Sn3La deposited on amorphous ZrO2
functional: r2SCAN
remark: a learned potential made the glass
metal work function after separation from the dielectric: 2.856 eV
unrelaxed W_sep: 1.613 J/m²

crystalline PtW on amorphous HfSiO4
functional: r2SCAN
remark: a learned potential made the glass
metal work function after separation from the dielectric: 5.018 eV
unrelaxed W_sep: 1.784 J/m²

crystalline HfZr deposited on amorphous Al2O3, interfacial oxygen 7 nm⁻²
functional: r2SCAN
remark: a learned potential made the glass
metal work function after separation from the dielectric: 3.805 eV
unrelaxed W_sep: 2.364 J/m²

largely disordered ReTl on amorphous ZrO2 with 7 O/nm² between them
functional: r2SCAN
remark: a learned potential made the glass
metal work function after separation from the dielectric: 4.366 eV

crystalline W3ZrN4 deposited on amorphous Al2O3, interfacial oxygen 2 nm⁻²
functional: r2SCAN
remark: a learned potential made the glass
metal work function after separation from the dielectric: 5.182 eV
unrelaxed W_sep: 1.687 J/m²

crystalline MoAlN2 deposited on amorphous HfSiO4, interfacial oxygen 7 nm⁻²
functional: r2SCAN
remark: a learned potential made the glass
metal work function after separation from the dielectric: 5.594 eV

Ti3Al deposited on amorphous HfO2
functional: r2SCAN
remark: a learned potential made the glass
metal work function after separation from the dielectric: 3.554 eV
unrelaxed W_sep: 3.651 J/m²

Sc3Si deposited on amorphous ZrO2
functional: r2SCAN
remark: a learned potential made the glass
metal work function after separation from the dielectric: 3.232 eV
unrelaxed W_sep: 4.423 J/m²